## cubic PtLaSb in F-43m, type: ZrBeSi
derived from the RPA on a second structure type (on r²SCAN's orbitals) results
absolute RPA energy difference relative to the ZrBeSi-type structure: 34 meV/atom

## YNiSb in F-43m
derived from the RPA on a second structure type (on r²SCAN's orbitals) results
absolute RPA energy difference relative to the ZrBeSi-type structure: 95 meV/atom

## half-Heusler ZrNiGe in F-43m, type: ZrBeSi
derived from the RPA on a second structure type (on r²SCAN's orbitals) results
absolute RPA energy difference relative to the ZrBeSi-type structure: 113 meV/atom